Computed values

Y2Ni4ZnAs3 [C222], cobalt-on-nickel substitution (site 2 of 3), 1 in every 12 substituted | DFT-r2SCAN (remark: doubtful) | net spin moment of the cell: 2.139 μB
thortveitite (Sc2Si2O7) [C2/m], Cr substituting for Si, 1 in 8 | DFT-PBEsol | net spin moment of the cell: 2 μB
Ba2UMnO6 [Fm-3m], neutral U-on-Mn antisite, 40-atom cell | PBEsol+U+SOC (remark: doubtful: the moment doesn't fit the electron count, so bands are partly filled on this k-mesh) | net spin moment of the cell: 17.81 μB | largest spin moment on one atom: 4.084 μB | largest orbital moment on one atom, in size: 1.066 μB
Zn3GeTe2F6 [C2], bismuth-on-tellurium substitution, doped with 12.5% bismuth | Hartree-Fock | net spin moment of the cell: 1 μB | largest spin moment on one atom: 0.411 μB
copper(I) tetracyanoborate (CuBC4N4) [P-43m], antimony-on-carbon substitution, 1 in every 16 substituted | PBEsol+U | net spin moment of the cell: 1 μB | largest spin moment on one atom: 0.123 μB
B1 cerium nitride, neutral vacancy on the cerium sublattice, calculated in a cell of 32 atoms | DFT-r2SCAN (remark: doubtful: the cells may be in different spin or electronic states, so their differences needn't come from the stated change) | net spin moment of the cell: 9.086 μB
Sc3IrO6 [R-3], Ca substituting for Sc, 1 in 12 | DFT-PBEsol | net spin moment of the cell: 1 μB | largest spin moment on one atom: 0.166 μB
La3ScO6 [Amm2], F substituting for O (next to 2 Sc), 1 in 18 | DFT-PBEsol | net spin moment of the cell: 1 μB | largest spin moment on one atom: 0.067 μB
CdCoC2O6 [R-3], neutral Cd-on-Co antisite, 40-atom cell | DFT-PBEsol | net spin moment of the cell: 9 μB | largest spin moment on one atom: 2.549 μB
BeHgS2 [I-42d], silver-on-beryllium substitution, 1 in every 8 substituted | WC (remark: doubtful) | net spin moment of the cell: 0.245 μB | largest spin moment on one atom: 0.044 μB
KScIn2Br6 [R3], neutral vacancy on the bromine sublattice (site 1 of 2), calculated in a cell of 30 atoms | DFT (LDA) (remark: doubtful: the moment doesn't fit the electron count, so bands are partly filled on this k-mesh) | net spin moment of the cell: 0.580 μB | largest spin moment on one atom: 0.098 μB
ordered Mg0.5Cd0.5Te [Pmm2], bismuth-on-tellurium substitution (site 6 of 6), doped with 8.33% bismuth | DFT-r2SCAN (remark: doubtful) | net spin moment of the cell: 0.334 μB | largest spin moment on one atom: 0.100 μB